DFT results

1. BaCo2F6 in P-31m, +0.8% uniaxial strain along [11-20]: PBEsol+U theoretical bandgap 3.3 eV
2. KNO3 in R3m, (10-10) plane strained biaxially by -0.5%: HSE06@PBE theoretical bandgap 5.2 eV
3. Y2SH4 in R-3m: r²SCAN-L theoretical bandgap 1.5 eV
4. TaSi3CGe3 in Pmm2: HSE06 theoretical bandgap 0.0 eV